DFT results

Formula	Space group	System	Theory	Result	experiment
BaY2CuO5	Pnma	-	DFT-r2SCAN	density 6.19 g/cm³; energy above competing phases -7 meV/atom; cohesive energy 6.14 eV/atom	density 6.197 g/cm³ (orthorhombic)
Ba7Hf4O13(O2)2	P21/c	-	DFT-HSE06	calculated band gap 4.5 eV	-
rock-salt HfC	-	dilute Mn solute	DFT-r2SCAN	heat of solution of Mn on Hf's site 1.52 eV; heat of solution of Mn on Hf's site at saturation 1.63 eV; change of volume by one atom of Mn on Hf's site -5.4 Å³; binding energy of Mn on Hf's site with a vacancy 0.67 eV	-
Mg13Cd7Zn14SnSe35	P1	-	HSEsol	calculated band gap with spin-orbit coupling 1.32 eV; density 4.64 g/cm³; energy above competing phases 39 meV/atom	-